With r2SCAN meta-GGA, we obtain for LuMgAlC2 in P3m1 a formation energy of -0.27 eV per atom.
With r2SCAN meta-GGA, we obtain for Li2Al3O4N in Cmc2_1 a formation energy of -2.68 eV per atom.
Calculations on SrCu2Al in R-3m with r2SCAN meta-GGA yield a formation energy of -0.26 eV per atom.
With r2SCAN+rVV10, we obtain for TlScS2 in P-3m1 a formation energy of -1.57 eV per atom.
With r2SCAN meta-GGA, we obtain for CsRuBr3 in P63/mmc a formation energy of -0.99 eV per atom.
With r2SCAN+rVV10, we obtain for Pb2ZnO2I2 in C2/m a formation energy of -1.13 eV per atom.
With r2SCAN+rVV10, we obtain for YBC in C2/m a formation energy of -0.60 eV per atom.
Calculations on RbAlTiO4 in P2_1 with r2SCAN meta-GGA yield a formation energy of -3.05 eV per atom.
With DFT (PBE), we obtain for Ce2BeSi3 in P-6m2 a formation energy of -0.61 eV per atom.
With r2SCAN meta-GGA, we obtain for Al7Si in Fm-3m a formation energy of 0.08 eV per atom.
Calculations on LaAg2In2 in I4/mmm with r2SCAN meta-GGA yield a formation energy of -0.38 eV per atom.
Calculations on NbSeS in Pm with r2SCAN meta-GGA yield a formation energy of -1.11 eV per atom.
With r2SCAN+U, we obtain for La2NiMnO6 in I4/m a formation energy of -2.84 eV per atom.
With r2SCAN meta-GGA, we obtain for LaIrAsO in P4/nmm a formation energy of -2.05 eV per atom.
Calculations on Na13Mg4(CO3)8Cl5 in F23 with r2SCAN meta-GGA yield a formation energy of -2.04 eV per atom.
With r2SCAN meta-GGA, we obtain for LiSc2Be8P8 in C2/m a formation energy of -0.67 eV per atom.